DFT results

formula  space group  case  functional  atomic spin population (Voronoi partitioning) [electrons]
monoclinic HfO2  P21/c  Ca on Hf's site next to interstitial Cu, charge +2, spin 1/2, about C1 symmetry, nucleus: Hf with 7 O at 2.05 to 2.21 Å, 3.54 Å from the atom with the most spin, mean of 2 alike  PBEsol on HSE06 geometries  -0.003